DFT results

crystal, symmetry, system, theory, remark, result
sodium tantalum bromide NaTaBr6, "C2/m, monoclinic", "sheet, 1 layer", SG4, -, harmonic average of the effective mass of holes over crystal directions 2.267 mₑ
intermetallic YScSn, "P4/nmm, tetragonal", "neutral Sc on the Sn site, 24-atom cell, from the pure elements", PET-OMat-S (machine-learned potential), -, E_form 3.2 eV
PtS2Se2Sn, "Cm, monoclinic", "sheet, 2 layers", HISS, doubtful, E_vac − E_CBM 4.3 eV
tungsten aluminum oxide WAlO4, "C2/m, monoclinic", "Co dopant on an Al site, 12.5% Co", DD-r2SCANH, "doubtful: the cells may differ in a second way, such as a distortion that only some of them made, so their differences needn't come from the stated change", calculated widest gap in the density of states around E_F 2.466 eV; calculated gap between the highest occupied and lowest unoccupied levels 2.466 eV
iron cobalt nickel selenide FeCo2NiSe6, "R3, rhombohedral", "Cd dopant on a Co site (site 1 of 2), 1 in 6", DFT-PBEsol, -, substitutional energy 0.8 eV
intermetallic HfMo2, "Fd-3m, cubic", "neutral H interstitial defect, 24-atom cell", DFT-PBEsol, -, N(E) within ~0.4 eV of E_F 0.550 states/eV per atom
YRu2Ga2B, P4/mmm, "neutral Ga vacancy, 24-atom cell", optB88-vdW, -, N(E) within ~0.4 eV of E_F 0.442 states/eV per atom
intermetallic Pt3Au2, "P-3m1, trigonal", "Ag dopant on an Au site, 1 in 14", r2SCAN+SOC, -, N(E) within ~0.4 eV of E_F 0.815 states/eV per atom